DFT results

At the OFR2 level, TiRhCo₂ (space group P4/mmm, tetragonal) shows a density of states N(E) averaged over approximately EF ± 0.4 eV of 1.236 states/eV per atom.

According to PET-OMat-S (machine-learned potential), a W substitutional on Cr (W_Cr) in L12 CrPd₃ (on 1 of 8 sublattice sites) has a substitution energy E_sub of -0.22 eV.

At the r2SCAN meta-GGA level, Mg₄Ru₂AlIn (space group C2/m, monoclinic) shows a mean separation ⟨d⟩ between indium and its 3 closest neighbors of 2.671 angstrom and a mean separation ⟨d⟩ between aluminum and its 3 closest neighbors of 2.498 angstrom.

According to rSCAN, Mg₄Hf₃ZrRh₄Ga₄ (space group P-43m, cubic) (remark: doubtful: it includes the strain energy of another functional's geometry) has an energy of mixing ΔE_mix (reference states: MgHfRhGa and MgZrRhGa, both in space group F-43m) of -0.406 meV/atom.

According to r2SCAN meta-GGA, a neutral Cu vacancy (V_Cu) (site 3 of 4) in PdAgCu₄Sn₂ (space group Pm, monoclinic) (32-site supercell) has a mean radial shift ⟨Δr⟩ of the defect's first neighbours (negative if inward) of -0.012 angstrom and a largest displacement of a host atom of 0.117 angstrom.

According to DFT (PBEsol), Zr4PtSi (space group P4/mcc) has a density of states N(E) averaged over approximately EF ± 0.4 eV of 0.993 states/eV per atom, a G_VRH of 50.11 GPa, a VRH Young's modulus of 134.5 GPa, a C11 of 205.8 GPa, a C12 of 124.5 GPa and a C13 of 95.10 GPa.

At the r2SCAN meta-GGA level, Y₄SiAs₂Se (space group I-4m2, tetragonal) shows a lattice constant a of 5.818 angstrom, a c-axis lattice parameter of 11.64 angstrom, a D_calc of 5.160 g/cm³, a ⟨dNN⟩ of 2.888 angstrom and a minimum nearest-neighbour distance of 2.867 angstrom.

According to DFT-LDA, a Fe substitutional on Ta (Fe_Ta) (next to 5 Se and 1 Te) in Ta₂W₂Se₇Te (space group Pm, monoclinic) (on 1 of 4 sublattice sites) (remark: doubtful: it includes the strain energy of another functional's geometry) has a substitution energy E_sub of 1.94 eV.